With transition-state theory on optB88-vdW//r²SCAN+rVV10 (no better than guessing on published processes), we obtain for the initial uptake of HfCl4 after the inhibitor 1,3-dimethylimidazol-2-ylidene (100 Pa; a full layer wherever it stays) on clean W(110) vs. a-Si3N4, σ(NH2) = 4.3 nm⁻², σ(NH) = 4.3 nm⁻² (precursor at 10 Pa) (remark: r2SCAN+rVV10 missed its lab check on sticking probabilities; first steps on ideal surfaces, not a film's selectivity; one patch of a glass that a learned potential made; the limits are for a further step that takes 1 s or no time; the slab has a lower form; this approach missed its lab check on selectivity; uptake on Si3N4 may be too high; uptake on W(110) is rough) a minimum log10 ratio of the uptake rate on W(110) to that on Si3N4 at 150 °C of -15.5, a minimum log10 ratio of the uptake rate on W(110) to that on Si3N4 at 250 °C of -15.9, a minimum log10 ratio of the uptake rate on W(110) to that on Si3N4 at 350 °C of -16.2, an upper limit of the common logarithm of the uptake rate on W(110) divided by that on Si3N4, 150 °C of -5.6, an upper limit of the common logarithm of the uptake rate on W(110) divided by that on Si3N4, 250 °C of -5.4 and an upper limit of the common logarithm of the uptake rate on W(110) divided by that on Si3N4, 350 °C of -5.2.